Computed values

Formula	Space group	System	Theory	Result
Al₂Si₄O₁₀(O₂)	P1̄, No. 2	-	r2SCAN+rVV10	net magnetic moment μ 0.0 μB/atom
SnAsTe₃	P2₁/m, No. 11	-	r2SCAN	net magnetic moment μ 0.0 μB/atom
chernovite (yttrium arsenate)	-	-	r2SCAN, quasi-harmonic to first order	r2SCAN-calculated average linear thermal expansivity at T = 300 K 3.8 ×10⁻⁶ K⁻¹; r2SCAN average linear TEC in the range 300–1000 K 4.9 ×10⁻⁶ K⁻¹; thermodynamic Gruneisen parameter γth at T = 300 K from the r2SCAN meta-GGA 0.66; r2SCAN thermal pressure coefficient at 300 K 1.51 MPa/K
ReAsSe(100)	Pmn2₁, No. 31	-	r2SCAN+rVV10	vacuum work function 5.2 eV
ZnGa4Se5	P3m1	-	HSE06+D3	V/N 23 Å³/atom
V3SiC	Cmcm	(130) surface	r2SCAN	vacuum work function 4.6 eV
Mg₇ZnO₈	P4/mmm, No. 123	-	r2SCAN	formation energy from the elements -2.8 eV atom⁻¹
Pd₂TiO₆	P2₁/m, No. 11	-	r2SCAN	V/N 12 Å³/atom
Tb₂Al	P6₃/mmc, No. 194	-	PBEsol	V/N 25 Å³/atom
TbTa₄Fe₁₀Al₅	I4/mmm, No. 139	-	r2SCAN	mass per unit volume 9.42 g cm⁻³; formation energy ΔEcp relative to the most competing phases 117 meV/atom; D(EF) 0.46 per eV per atom
Al2WSiON4	P3m1	-	r2SCAN+rVV10	formation energy from the elements -1.6 eV atom⁻¹
LaV₂B₆	Immm, No. 71	-	r2SCAN	intrinsic resistivity at 300 K 18 micro-ohm cm